Calculated properties

compound, symmetry, theory, band gap by HSE06 with spin-orbit coupling [eV], inversion energy by HSE06 (negative if inverted) [eV], topological band gap by HSE06 [eV]
tin telluride (SnTe), R-3m, HSE06 with spin-orbit coupling, 0.00, -0.40, 0.00